DFT results

Crystal & Case & Theory & Remark & Bader charge of C (ground state) [e] & Bader charge of C (with the core hole, counting its charge) [e] & Adsorbate's gain of Bader electrons with the core hole (which overstates the charge transfer) & Range of the initial-state C 1s shifts over the like atoms (highest less lowest) [eV] \\
\hline
F/a-Al2O3 at 7.2 F atoms nm⁻² & C atom (bonded to 3 H and N; one of 6 alike) of intact adsorbed SiH(NMe2)3, surface coverage 0.90 nm⁻² & r2SCAN on r2SCAN+rVV10 geometries & one small patch, and a learned potential made the glass; the surface is metastable, as it has a lower form & 0.41 & -0.74 & 0.07 & 0.49 \\